Simulation summary

| crystal | symmetry | case | experiment | functional | bulk modulus B_0 [GPa] |
|---|---|---|---|---|---|
| cubic SrCl2 | - | external pressure of 1.5 GPa | SrCl2 (Fm-3m) at ambient pressure: bulk modulus 34.3 GPa | PBEsol | 45 |
| B2 IrAl | - | - | - | PBEsol | 248 |
| orthorhombic Ca3Al2Si2 | Immm | - | - | PBEsol | 52 |
| cubic TaW2Nb | F-43m | - | - | PET-OMAD-S (machine-learned potential) | 226 |